Calculated properties

| Formula | Symmetry | System | Theory | Result |
|---|---|---|---|---|
| Ag3AsS3Te | R3m | - | HSE12s | theoretical direct band gap 1.821 eV |
| Cu2SnTe3 | Imm2 | - | HSE | V/N 29 A^3/atom |
| perovskite lanthanum titanium trioxide | No. 62 | ε_[001] = -1.6%, uniaxial | PBEsol+DMFT | long-time d-shell moment in the paramagnet (maximum over sites) 0.430 μB; largest unscreened (instantaneous) d-shell local moment 1.349 μB; quasiparticle mass enhancement 1/Z 1.808 |
| ordered W0.25Mo0.75S0.25Se1.75 | No. 156 | - | HSE12s | theoretical direct band gap 0.993 eV |